First-principles data

Within MACE-MPA-0 (machine-learned potential), HfZr$_{3}$O$_{8}$ (I4/mmm) is found to have a formation energy of -3.5 eV/atom.

Within HSEsol, Sn$_{7}$Si$_{5}$ (C2) is found to have a calculated direct gap E$_{g}$,dir of 0.836 eV.

GaAl$_{2}$BN$_{4}$ (P3m1) was studied in PBE0@PBE, where its calculated direct gap E$_{g}$,dir equals 5.531 eV.

Al$_{2}$TaNbO$_{8}$ (Cm) was studied in DFT-PBEsol, where its directionally averaged hole effective mass (harmonic mean) equals 2.779 m_e, its Hill-averaged shear modulus G$_{H}$ equals 79.93 GPa, its modulus of elasticity (Hill average) equals 210.2 GPa, its VRH Poisson's ratio equals 0.315 and its polycrystalline longitudinal sound velocity equals 7.431 km s⁻¹.